DFT results

Substitutional silicon on the boron site (Si_B) in boron nitride (BN) in F-43m, #216 (q = 0, S = 1/2, approximately C_3v symmetry) was studied in PBEsol on HSE06 geometries (remark: this charge is never the stable one; the cell is far too small for this state), where its total net spin on boron atoms equals 0.67 electrons, its total net spin on nitrogen atoms equals 0.29 electrons and its total net spin on silicon atoms equals 0.04 electrons. A defect pair of substitutional phosphorus on the silicon site and substitutional boron on the silicon site (P_Si–B_Si) in sinoite (disilicon dinitride oxide) (spin-1/2 center with charge -1 and roughly C1 symmetry) was studied in DD-PBE0 on HSE06 geometries (remark: this charge is never the stable one), where its total net spin on boron atoms equals 0.06 electrons, its total net spin on nitrogen atoms equals 0.27 electrons, its total net spin on oxygen atoms equals 0.14 electrons, its total net spin on phosphorus atoms equals 0.42 electrons and its total net spin on silicon atoms equals 0.12 electrons. Within r2SCAN on HSE06 geometries, B on C's site next to Mg on Si's site in 4H-SiC in P63mc (4H polytype, charge 0, spin 1/2, on the hexagonal site of Si and the quasi-cubic site of C, about C1 symmetry) (remark: this charge is never the stable one) is found to have a total net spin on boron atoms of 0.02 electrons, a total net spin on carbon atoms of 0.92 electrons, a total net spin on magnesium atoms of 0.04 electrons and a total net spin on silicon atoms of 0.03 electrons. B on Mg's site next to a vacancy of Mg in MgO in Fm-3m (charge 0, spin 1/2, about Cs symmetry) was studied in DD-PBE0 on HSE06 geometries (remark: HSE06, which gave the structure, may spread the hole too far), where its total net spin on boron atoms equals 0.00 electrons, its total net spin on magnesium atoms equals -0.01 electrons and its total net spin on oxygen atoms equals 1.01 electrons.